B4 Mn1 (space group Immm, no. 71), +1% biaxial strain in the (001) plane by GGA-PBEsol => total magnetic moment per atom 0.11 μB per atom
Ta8Co2AlGa (space group P422), -3% biaxial strain in the (001) plane by DFT-LDA => calculated band gap 0.00 eV